Simulation summary

We ran r²SCAN+U+rVV10 on Mn2ZrF8·6H2O (C2/c, no. 15) and found that its mean Mn Bader volume is 10.0 Å3, its mean Zr Bader volume is 9.3 Å3, its mean O Bader volume is 16.8 Å3, its mean H Bader volume is 1.6 Å3 and its mean F Bader volume is 13.8 Å3. When Ba2InAl4Ge3 (P-4m2) is calculated with r2SCAN, the enthalpy of formation is -0.34 eV per atom. We ran r2SCAN on Tc2LiNa3O6 (C2/m, no. 12) and found that its conduction-band effective mass is 6.30 m₀. When Nb3ICl7 (P3m1) is calculated with r²SCAN+rVV10, the average Nb Bader charge is 1.54 e, the average I Bader charge is -0.26 e and the average Cl Bader charge is -0.62 e. When C20H14N2O2 (P21/c, no. 14) is calculated with r²SCAN+rVV10 shifted to the HSE06 gap, the index of refraction at 589 nm along a principal axis tilted 43° from a is 2.09, the real part of the refractive index for E ∥ b at 589 nm is 2.10 and the 589 nm refractive index for polarization 37° off the c-axis is 2.67. When NiMoSi (P21/m, no. 11) is calculated with r2SCAN, the density of states at the Fermi energy is 0.73 per eV per atom. When IrNiZn2O6 (P21/c, no. 14) is calculated with r²SCAN+U, the 3d orbital population per Zn atom (occupied states) is 9.9, the occupied Zn 3d band center relative to the valence band maximum is -5.12 eV, the 3d orbital population per Ni atom (occupied states) is 8.2, the occupied Ni 3d band center relative to the valence band maximum is -3.16 eV, the 5d orbital population per Ir atom (occupied states) is 6.1 and the occupied Ir 5d band center relative to the valence band maximum is -4.89 eV. We ran r²SCAN+U on Mn2Ac3LiO9 (P-3m1, no. 164) and found that its maximum spin moment within an atomic sphere is 2.51 Bohr magnetons. We ran r2SCAN on Ti3TlC (Pm-3m) and found that its Drude plasma frequency is 2.34 eV, its v_F,rms is 2.38 ×10⁵ m/s and its figure of merit ρ_0λ is 23.1 ×10⁻¹⁶ Ω m². We ran HSE06 on BiSr2RbO5 (Immm, no. 71) and found that its calculated smallest direct band-gap energy E_g,dir is 2.88 eV, its calculated band gap including spin-orbit coupling is 2.84 eV and its calculated minimum direct band gap with spin-orbit coupling is 2.92 eV. We ran r2SCAN on Ga2ZnAuBa (I-4m2, no. 119) and found that its enthalpy of formation is -0.48 eV per atom. When CoFeB2 (Pmc21, no. 26) is calculated with r2SCAN, the magnetic moment is 0.00 μB per atom. When Pt2ZrSc2 (P4/mbm, no. 127) is calculated with r2SCAN, the unscreened Drude ħω_p is 3.13 eV, the unscreened plasma energy (minimum over polarisation directions) is 3.07 eV, the lowest plasmon energy is 11.80 eV, the −Re(ε)/Im(ε) at a wavelength of 633 nm is 0.24, the solar absorptivity of the opaque material is 40 % and the daylight transmittance of a 10 nm film is 27 %. We ran r2SCAN on Al2AuY3 (P4/mmm, no. 123) and found that its average Y Bader charge is 1.49 e, its average Au Bader charge is -1.71 e and its average Al Bader charge is -1.38 e. We ran r²SCAN+rVV10 on RhSe (Cmcm) and found that its Drude plasma frequency is 3.92 eV, its v_F,rms is 3.68 ×10⁵ m/s, its figure of merit ρ_0λ is 13.2 ×10⁻¹⁶ Ω m², its minimum plasma frequency is 3.33 eV, its maximum plasma frequency is 4.32 eV and its electrical resistivity times electron mean free path (ρ·λ) for transport along the best axis is 11.1 ×10⁻¹⁶ Ω m². We ran r2SCAN on Zn4Ca5 (C2/m, no. 12) and found that its 44 component of the elastic stiffness tensor in Voigt notation is 23.2 GPa, its 55 component of the elastic stiffness tensor in Voigt notation is 15.6 GPa, its 66 component of the elastic stiffness tensor in Voigt notation is 24.1 GPa, its 15 component of the elastic stiffness tensor in Voigt notation is -2.0 GPa, its 25 component of the elastic stiffness tensor in Voigt notation is -0.1 GPa and its 35 component of the elastic stiffness tensor in Voigt notation is -6.1 GPa. When Ce4Y2O11 (P-4m2) is calculated with r²SCAN + SOC, the energy separation of the spin-split valence bands is 0.00 meV and the conduction band spin-splitting energy is 1 meV. We ran r2SCAN on IrRuLuBa3O9 (P63mc, no. 186) and found that its electron density-of-states effective mass is 5.4 m₀, its conduction band effective density of states N_c at 300 K is 3.1e+20 cm⁻³, its separation between the lowest conduction band and the next one of the same spin is 0.00 eV, its m_h is 5.7 m₀, its valence band DOS mass is 7.7 m₀ and its effective density of states in the valence band at 300 K is 5.4e+20 cm⁻³. When RhFe5 (Cmmm, no. 65) is calculated with r2SCAN, the Drude plasma frequency is 4.99 eV, the v_F,rms is 4.95 ×10⁵ m/s, the figure of merit ρ_0λ is 13.0 ×10⁻¹⁶ Ω m², the minimum plasma frequency is 4.14 eV, the maximum plasma frequency is 5.46 eV and the electrical resistivity times electron mean free path (ρ·λ) for transport along the best axis is 11.1 ×10⁻¹⁶ Ω m². We ran r2SCAN on Ca2InGa3Al4 (P-4m2) and found that its Im ε_inter at ħω = 0.5 eV is 35, its Im ε_inter at ħω = 0.75 eV is 23, its Im ε_inter at ħω = 1 eV is 20, its Im ε_inter at ħω = 1.25 eV is 20, its Im ε_inter at ħω = 1.5 eV is 22 and its Im ε_inter at ħω = 2 eV is 32. When In5Y4Ba (P4/mmm, no. 123) is calculated with r2SCAN, the 11 component of the elastic stiffness tensor in Voigt notation is 57.2 GPa, the 12 component of the elastic stiffness tensor in Voigt notation is 50.0 GPa, the 13 component of the elastic stiffness tensor in Voigt notation is 42.6 GPa, the 33 component of the elastic stiffness tensor in Voigt notation is 72.3 GPa, the 44 component of the elastic stiffness tensor in Voigt notation is 40.9 GPa and the 66 component of the elastic stiffness tensor in Voigt notation is 44.0 GPa. We ran r2SCAN on Ga5InTi4 (P4/m, no. 83) and found that its absolute value of the nuclear quadrupole coupling constant of indium is 210 MHz and its highest ν_NQR(In) is 35.0 MHz. We ran r2SCAN on Y4RhAl (F-43m) and found that its principal EFG component V_zz at the Rh site is 9.99 ×10²¹ V/m², its Rh quadrupolar asymmetry parameter η_Q is 0.00, its principal EFG component V_zz at the Al site is 1.24 ×10²¹ V/m², its Al quadrupolar asymmetry parameter η_Q is 0.00, its absolute value of the nuclear quadrupole coupling constant of aluminum is 4.38 MHz and its highest ν_NQR(Al) is 1.31 MHz. When TiSbS4 (C2/m, no. 12) is calculated with r²SCAN+rVV10, the lightness in the CIE L*a*b* color space is 59, the colour parameter a* is 2, the b* value is 0.00 and the CIELAB chroma is 2. When CeAg2UO2Se2 (P4mm) is calculated with r2SCAN, the μ_0M is 0.30 T and the spin polarization P at the Fermi energy is 85 %. When Pt2Ni3 (Pm, no. 6) is calculated with r2SCAN, the enthalpy of formation is -0.08 eV per atom. When Na2InF5 (Cmcm) is calculated with r2SCAN, the 11 component of the elastic stiffness tensor in Voigt notation is 103 GPa, the 12 component of the elastic stiffness tensor in Voigt notation is 27.4 GPa, the 13 component of the elastic stiffness tensor in Voigt notation is 26.9 GPa, the 22 component of the elastic stiffness tensor in Voigt notation is 55.0 GPa, the 23 component of the elastic stiffness tensor in Voigt notation is 22.2 GPa and the 33 component of the elastic stiffness tensor in Voigt notation is 68.3 GPa. When PdRh4Mg5 (P4/mmm, no. 123) is calculated with r2SCAN, the principal EFG component V_zz at the Pd site is -2.75 ×10²¹ V/m², the Pd quadrupolar asymmetry parameter η_Q is 0.00, the absolute value of the nuclear quadrupole coupling constant of palladium is 43.9 MHz and the highest ν_NQR(Pd) is 13.2 MHz. When ZnNi3La2Ge4 (P-4m2, no. 115) is calculated with r2SCAN, the average La Bader charge is 1.53 e, the average Ni Bader charge is -0.43 e, the average Zn Bader charge is 0.08 e and the average Ge Bader charge is -0.46 e. We ran r2SCAN on Ag6Ga5Al (C2/m) and found that its average volume per atom is 17.0 Å³/atom. When Tb2Rh3Si5 (C2/c) is calculated with r2SCAN, the average volume per atom is 16.3 Å³/atom. When Eu2Zn2As3 (C2/m) is calculated with r2SCAN, the absorption cross section per unit volume of a small sphere in water from 400 to 700 nm is 7.2 μm²/μm³ and the absorption cross section per unit volume of a small sphere in water from 700 to 1350 nm is 3.8 μm²/μm³.